First-principles data

Nb2IrTe6 in #162 was studied in r2SCAN+rVV10, where its mass density equals 7.61 g/cc, its E_compound − E_competing phases equals 156 meV atom⁻¹, its E_coh equals 4.36 eV/atom and its electronic density of states at the Fermi level N(EF) equals 0.32 per eV per atom.

Within DFT (r2SCAN), Li2CdCl4 in #74 is found to have an ion-clamped dielectric constant (r²SCAN) of 2.91.